DFT results

| Crystal | Space group | Theory | ΔHf [eV/atom] |
|---|---|---|---|
| BiLa₂O₁₂V₃ | C2/c | r²SCAN | -2.88 |